{"compound": "α-alumina", "space_group": "R-3c", "system": "point defect Pt_Al, charge -1, spin 1, about C3 symmetry, nucleus: Pt with 6 O at 2.09 to 2.22 Å, part of the defect and with the most spin", "method": "PBEsol on HSE06 geometries", "remark": "transition-metal guests' couplings missed their lab check; the orbital term is left out, and may be large", "b(¹⁹⁵Pt) (A_∥ = a_iso + 2b) [MHz]": -23.5}
{"compound": "Cl diffusion along the Σ3 (110) twist grain boundary in bcc Mo", "method": "RPBE", "remark": "the same calculation in r2SCAN missed its lab check", "E_m of the Cl–vacancy complex on Mo sites, ∥ [1-12] [eV]": 1.72, "E_m of the Cl–vacancy complex on Mo sites, ∥ [1-1-1] [eV]": 1.44, "chlorine interstitial or interstitialcy migration barrier in the [1-12] direction [eV]": 1.16, "chlorine interstitial or interstitialcy migration barrier in the [1-1-1] direction [eV]": 1.17}
{"compound": "potassium- and Nb-codoped perovskite CaTiO3 (1 K for Ca, 1 Nb for Ti, 8 f.u.)", "system": "stress-free P1 structure, one SQS configuration, axes of the pseudocubic cell with a ≤ b ≤ c", "method": "PBEsol on r2SCAN+rVV10 geometries", "remark": "not checked against measurements", "mean Z*_aa(O) [e]": -3.13, "mean Born effective charge Z*_bb of O [e]": -3.06, "average Born effective charge of O along the c axis [e]": -3.08}
{"compound": "the aqueous cleavage of the Si-H bond of Si(SiH3)3-H (a cluster model of silicon) by HF", "system": "4 further explicit waters, etchant at 1 mol/L, an alternative to the lowest path found, direct path with no adduct", "method": "ωB97M-V/C-PCM//B3LYP-D4", "remark": "this method missed its lab check", "Gibbs free energy of activation ΔG‡ at 25 °C for the greatest climb from the reactants or any previously reached minimum [kJ mol⁻¹]": 110.9}
{"compound": "NbN (niobium nitride)", "space_group": "P-6m2", "system": "oxygen hopping between interstitial positions, at the highest-energy saddle point for 3D diffusion, O coordinated by 1 N and 2 Nb", "method": "r²SCAN", "q_Bader(O) [e]": -1.01, "O Bader volume [Å³]": 7.6}
{"compound": "SiO2 (amorphous, surface OH: 4.1 nm⁻²)", "system": "band of the Ru-C stretch of CH bonded to two C and Ru (the lower in wavenumber of 2 such; one mode per cell) at the reacting site before the step O-H* + O-Ru(EtCp)* → (O)2Ru* + EtCpH (earlier: Ru(EtCp)(dmpd) binds at O-H and loses dmpd as Hdmpd; dmpd = 2,4-dimethylpentadienyl), cell area 1.5 nm²", "method": "rev-vdW-DF2", "remark": "not checked against measurements; one small patch, and a learned potential made the glass", "out-of-plane IR intensity per cell [km/mol]": 0.1}
{"compound": "(10-10)-oriented β-Si3N4 covered by NH2 and NH species at respective areal densities of 4.5 and 4.5 per nm²", "system": "etch step (*N)2Si(OH)2 + H2O(g) → (*N)Si(OH)3 + *NH (H2O breaking the Si-N back bond; once the site has reacted with 1 H2O), 1.32 nm² surface cell", "method": "RPBE//r2SCAN+rVV10", "remark": "not checked against measurements", "E_ads = E(surface + reactant) − E(surface) − E(reactant) [eV]": -0.26, "energy of reaction (infinitely separated reactants to product) [eV]": 0.24, "reaction energy ΔE at the best site identified (product minus isolated reactants) [eV]": -0.02}
{"compound": "amorphous indium gallium zinc oxide with an atomic ratio of In:Ga:Zn = 1:1:2", "system": "nearest metal to an H on metal at interstitial H (charge -1)", "method": "HSE06 ΔSCF on r2SCAN geometries", "remark": "not checked against measurements; a learned potential made the glass; some sites include a lasting rearrangement of the glass; most sites probably have a lower form", "Ga 2p ΔBE spread (1σ over the 9 selected sites that are Ga) [eV]": 0.17, "Zn 2p ΔBE spread (1σ over the 22 selected sites that are Zn) [eV]": 0.30}